Calculated properties

Formula	Symmetry	System	Functional	Result	expt.
W<sub>2</sub>Nb<sub>2</sub>Ti<sub>3</sub>N<sub>7</sub>	P3m1	substitutional tantalum on the niobium site (Ta<sub>Nb</sub>) (site 1 of 2), dopant: Ta, 25%	TM	average DOS within approximately ±0.4 eV of the Fermi level 0.365 states/eV per atom	-
Sn<sub>3</sub>Pd<sub>12</sub>Sc	P4/mmm	neutral scandium antisite on the palladium site (Sc<sub>Pd</sub>) (site 3 of 5), supercell of 32 atoms	r²SCAN	average DOS within approximately ±0.4 eV of the Fermi level 0.381 states/eV per atom	-
Mo<sub>3</sub>V<sub>4</sub>	R-3m	substitutional manganese on the vanadium site (Mn<sub>V</sub>) (site 1 of 2), 1-in-16 replacement	LDA	average DOS within approximately ±0.4 eV of the Fermi level 0.819 states/eV per atom	-
Pd<sub>2</sub>PtHfTe<sub>8</sub>	P3m1	neutral tellurium self-interstitial (Te<sub>i</sub>), supercell of 36 atoms	r2SCAN+SOC	average DOS within approximately ±0.4 eV of the Fermi level 0.391 states/eV per atom	-
HgRa<sub>2</sub>As<sub>2</sub>	P4/mbm	substitutional bismuth on the arsenic site (Bi<sub>As</sub>), 1-in-12 replacement	r²SCAN	average DOS within approximately ±0.4 eV of the Fermi level 0.371 states/eV per atom	-
Ru<sub>2</sub>Ca<sub>2</sub>O<sub>7</sub>	I4<sub>1</sub>/amd	-	r2SCAN+SOC	average DOS within approximately ±0.4 eV of the Fermi level 0.689 states/eV per atom	-
TlLi<sub>3</sub>	Fm-3m	-	HSE06	average DOS within approximately ±0.4 eV of the Fermi level 0.344 states/eV per atom	-
Ti<sub>3</sub>TaC<sub>4</sub>	Cmmm	neutral carbon self-interstitial (C<sub>i</sub>), supercell of 32 atoms	r2SCAN+D3(BJ)-ATM+SOC	average DOS within approximately ±0.4 eV of the Fermi level 0.234 states/eV per atom	-
Mg2IrZn2	C2/c	In substituting for Zn, 1 in 12	r²SCAN	average DOS within approximately ±0.4 eV of the Fermi level 0.331 states/eV per atom	-
RuNbTa<sub>2</sub>	Fm-3m	neutral niobium vacancy (V<sub>Nb</sub>), supercell of 32 atoms	MVS	average DOS within approximately ±0.4 eV of the Fermi level 0.654 states/eV per atom	-
NiCu2Al	I4/mmm	Ge substituting for Al, 20% Ge	rev-vdW-DF2	average DOS within approximately ±0.4 eV of the Fermi level 0.415 states/eV per atom	-
Nb<sub>2</sub>Ta<sub>4</sub>C<sub>3</sub>	P3m1	-	r2SCAN+SOC	average DOS within approximately ±0.4 eV of the Fermi level 0.263 states/eV per atom	-
1T-TaS2	P-3m1	Se substituting for Ta, 1 in 9	LDA	average DOS within approximately ±0.4 eV of the Fermi level 0.401 states/eV per atom	-
CuPt<sub>6</sub>Zr	P4/mmm	neutral zirconium vacancy (V<sub>Zr</sub>), supercell of 32 atoms	r²SCAN	average DOS within approximately ±0.4 eV of the Fermi level 0.825 states/eV per atom	-
Ru<sub>5</sub>Ge	P2/m	-	mBEEF	average DOS within approximately ±0.4 eV of the Fermi level 1.018 states/eV per atom	-
Hf<sub>2</sub>TaS<sub>4</sub>TeSe	Cm	-	HISS	average DOS within approximately ±0.4 eV of the Fermi level 0.368 states/eV per atom	-
black P	Cmce	substitutional bismuth atom (Bi<sub>P</sub>), 1-in-24 replacement	rev-vdW-DF2	average DOS within approximately ±0.4 eV of the Fermi level 0.064 states/eV per atom	-
MoCa<sub>6</sub>O<sub>8</sub>	Fm-3m	neutral oxygen vacancy (V<sub>O</sub>) (6-fold site), supercell of 30 atoms	PBEsol	average DOS within approximately ±0.4 eV of the Fermi level 0.304 states/eV per atom; near-E<sub>F</sub> spin polarization 87.14 %; net μ<sub>spin</sub> per cell 4 Bohr magnetons; maximum site-projected spin moment 1.234 Bohr magnetons	-
CaPtSn	P31m	-	HSE03	average DOS within approximately ±0.4 eV of the Fermi level 0.388 states/eV per atom	-
Ga<sub>4</sub>AuSr<sub>2</sub>Ge<sub>3</sub>	P-4m2	substitutional cadmium on the gold site (Cd<sub>Au</sub>), 1-in-4 replacement	PBEsol	average DOS within approximately ±0.4 eV of the Fermi level 0.314 states/eV per atom	-
Cu<sub>2</sub>BaP<sub>2</sub>	P4/nmm	-	r²SCAN	average DOS within approximately ±0.4 eV of the Fermi level 0.352 states/eV per atom	-
tau-MnAl	P4/mmm	-	r²SCAN	average DOS within approximately ±0.4 eV of the Fermi level 0.530 states/eV per atom; near-E<sub>F</sub> spin polarization -40.41 %; maximum site-projected spin moment 2.807 Bohr magnetons	MnAl (τ, P4/mmm): ordered moment 1.94 μB (for Mn)
Au3Cu	Pm-3m	Al substituting for Au, 1 in 24	r2SCAN+SOC	average DOS within approximately ±0.4 eV of the Fermi level 0.306 states/eV per atom	-
NbMo3S2Se6	Cm	-	mBEEF	average DOS within approximately ±0.4 eV of the Fermi level 0.280 states/eV per atom	-
L12 TaIr3	Pm-3m	Mn substituting for Ta, 1 in 8	vdW-DF	average DOS within approximately ±0.4 eV of the Fermi level 0.537 states/eV per atom; near-E<sub>F</sub> spin polarization 15.06 %; net μ<sub>spin</sub> per cell 3.501 Bohr magnetons; maximum site-projected spin moment 3.380 Bohr magnetons	-
Si<sub>2</sub>CGe	Pmm2	-	r²SCAN	average DOS within approximately ±0.4 eV of the Fermi level 0.088 states/eV per atom	-
Pd<sub>6</sub>CrV	P4/mmm	substitutional silver on the palladium site (Ag<sub>Pd</sub>) (next to 4 Cr and 8 Pd), 1-in-24 replacement	PBEsol	average DOS within approximately ±0.4 eV of the Fermi level 0.984 states/eV per atom; near-E<sub>F</sub> spin polarization 57.56 %; net μ<sub>spin</sub> per cell 15.01 Bohr magnetons; maximum site-projected spin moment 3.161 Bohr magnetons	-
Co<sub>3</sub>VSi<sub>5</sub>	I-4m2	neutral oxygen interstitial (O<sub>i</sub>), supercell of 36 atoms	HSE06	average DOS within approximately ±0.4 eV of the Fermi level 0.229 states/eV per atom	-
Au<sub>2</sub>Nb<sub>3</sub>	I4/mmm	substitutional tin on the gold site (Sn<sub>Au</sub>), 1-in-10 replacement	r2SCAN+SOC	average DOS within approximately ±0.4 eV of the Fermi level 0.575 states/eV per atom	-
SnNiAuIn	P3m1	neutral tin self-interstitial (Sn<sub>i</sub>), supercell of 36 atoms	HISS	average DOS within approximately ±0.4 eV of the Fermi level 0.328 states/eV per atom	-
FeIr3	Pm-3m	Ni substituting for Fe, 1 in 8	r2SCAN+rVV10	average DOS within approximately ±0.4 eV of the Fermi level 0.945 states/eV per atom; near-E<sub>F</sub> spin polarization 15.30 %; net μ<sub>spin</sub> per cell 27.61 Bohr magnetons; maximum site-projected spin moment 3.279 Bohr magnetons	-
Ir<sub>5</sub>V<sub>3</sub>	Amm2	substitutional silver on the iridium site (Ag<sub>Ir</sub>) (site 2 of 3), 1-in-20 replacement	r²SCAN	average DOS within approximately ±0.4 eV of the Fermi level 0.776 states/eV per atom	-